Computed values

[PET-OMAD-S+D3(BJ) (machine-learned potential)] TaS2H (space group R3m, No. 160): heat of formation = -1.01 eV per atom
[HSE] Hf4ZnGaC2 (space group P-6m2, No. 187): calculated bandgap energy = 0.00 eV
[HSE12s] VHf2WC4 (space group Pmmm): calculated bandgap energy = 0.00 eV
[r2SCAN+D3(BJ)] Li2H6SO3 (space group Amm2) (remark: doubtful): reciprocal of the direction-averaged inverse hole effective mass = 1.258 m_e
[HSE] tetragonal silicon(IV) sulfide (space group I-42d, No. 122), (110) biaxial strain, ε = +0.8%: calculated bandgap energy = 4.23 eV
[GGA-PBEsol] LaLiAuAg (space group R3m, No. 160): cell volume per atom = 21.6 Å^3/atom
[mBJ] Ga2SSe2 (space group Imm2): calculated bandgap energy = 2.41 eV
[PET-OMat-S (machine-learned potential)] Nb4TiCN4 (space group P-6m2, No. 187) (remark: without LO-TO splitting): highest Γ-point phonon frequency = 666 cm⁻¹
[r²SCAN] Ca3MgO (space group Pm-3m, No. 221): DOS within ~0.2 eV of EF = 0.518 states/eV per atom
[r²SCAN] Ba2La4S5O3 (space group Cm, No. 8): heat of formation = -2.78 eV per atom
[LDA (VWN)] AgCd2GaSe2S2 (space group Fmm2) (remark: doubtful: it includes the strain energy of another functional's geometry): mixing energy relative to AgCd2GaS4 and AgCd2GaSe4 in the I-42m structure = 5.548 meV atom⁻¹
[GGA-PBEsol] MgHfPd2 (space group P4/mmm, No. 123): bulk modulus B = 105 GPa
[r²SCAN] K2PdTe2 (space group Immm, No. 71): cell volume per atom = 32.8 Å^3/atom
[DFT-LDA] SrCaPb2TeSe3 (space group Pm, No. 6) (remark: doubtful: it includes the strain energy of another functional's geometry): heat of formation = -1.18 eV per atom
[r2SCAN-L] WRu2Li (space group Fm-3m, No. 225): cell volume per atom = 13.7 Å^3/atom
[r²SCAN] SrAl2Te4 (space group P4/nbm), -3% biaxial strain in the (110) plane: out-of-plane strain ε⊥ for the (110) orientation = 1.959 %